DFT results

When TaSi2 thermal ALD with alternating TaI5 and SiH3N(CH3)2 pulses, TaI5 first, on Si-terminated TaSi2(10-12) (doses: 10 Pa for 2 s then 100 Pa for 10 s, with 5 s purges) is calculated with a mean-field microkinetic model on optB88-vdW//rev-vdW-DF2 (worse than guessing on published processes) (remark: this model missed its lab check; growth from the precursor alone may be false; some by-products' volatility is assumed; saturation is unsure, as dense layers rebuild the surface; no growth of TaSi2, with solid SiC favoured; that may be false, as this functional puts deposition too far uphill), the net GPC (Si, 100 °C) is 0.00 atoms/nm² and the net GPC (Ta, 100 °C) is 0.00 atoms/nm².